Crystal; Space group; System; Theory; Result
bcc iron; Im-3m, cubic; Zn_Fe, x_Zn = 12.5%; DFT (r2SCAN); "lattice constant a 2.870 Å; mean distance from the doped site to its 8 nearest neighbours 2.486 Å; change in volume per atom 1.026 %"
RbAgO; I4/mmm; Pb substituting for Ag, 1 in 12; DFT (r2SCAN); largest spin moment on one atom 0.195 μB